First-principles data

DFT (r2SCAN) run on low-density non-crystalline InGaZnO₄ (mass density 5.53 g/cm³), Zn atom (bonded to 3 O; 3.21 Å from the defect) at interstitial H (charge +1; as a hydroxyl; nearest metals Zn at 2.4 Å, Ga at 2.6 Å, Ga at 2.6 Å, In at 3.1 Å and Zn at 3.2 Å) (remark: such values missed their lab check; a learned potential made the glass; the sign means little, as η is near 1) finished: ⁶⁷Zn C_Q = 47.8 MHz, EFG tensor asymmetry = 0.98